Computed values

Si: the Si(001) surface with 4 Ge added, structure f9ba50 was studied in our DFT code (PBEsol), where its ΔE vs. initial structure equals -2.64 eV.
Within our DFT code (r2SCAN), SnS–SnSe alloy (10% SnSe) doped with Li to 10^17 cm⁻³ and grown at 400 °C at anion share 1 (remark: an upper limit) is found to have a log10 of the compensating charge concentration in cm⁻³ of 12.
Cs7GdO5 [P1, No. 1] was studied in r2SCAN, where its density equals 5.18 g/cm³, its E_compound − E_competing phases equals 10 meV per atom and its E_coh equals 3.40 eV atom⁻¹.
Within r2SCAN+rVV10, AlCuGeTe4 [I-4, No. 82] is found to have a heat of formation of -0.25 eV atom⁻¹.
Within VASP (PBEsol with hybrid band edges), 4H-SiC, doped with 10^20.2 cm⁻³ Al, grown at 2100 °C with anion share 0.8 (remark: in holes, at the solubility limit) is found to have a log10 of the maximum achievable doping in cm⁻³ of 17.71.
CuMn4Sb2Sn2 [Pmm2, No. 25] was studied in r2SCAN, where its atomic volume equals 19.8 A^3/atom.
GaN: GaN with 1 Al and 2 H added, and 1 Ga removed, in charge state +2, structure c8a7fa was studied in our DFT code (PBEsol), where its ΔE vs. initial structure equals -0.23 eV.
GeHfSe [P4/nmm, No. 129] was studied in r2SCAN, where its heat of formation equals -1.04 eV atom⁻¹.
NaBaThF7 [P21/m] was studied in LDA, where its heat of formation equals -4.02 eV atom⁻¹.
Within VASP (LDA), Tl knocked out of GaAs is found to have an atomic displacement threshold energy (Ed) of 12.0 eV, a min. incident e⁻ energy for displacement of 673 keV, a formation energy of the Frenkel defect of 5.04 eV and a pair relaxation volume of -3.33 Å^3.
BrF4LaRb2 [P4/mmm, No. 123] was studied in PBEsol ΔSCF, where its ΔE_Stokes(Ce³⁺) equals 0.13 eV and its depth of the Ce³⁺ 5d level below the conduction band minimum equals 0.61 eV.
Cu2O grown at 700 °C (anion share 1) with K at a doping level of 10^18 cm⁻³ was studied in VASP (PBEsol with hybrid band edges), where its acceptor level measured from the valence-band edge equals 0.145 eV.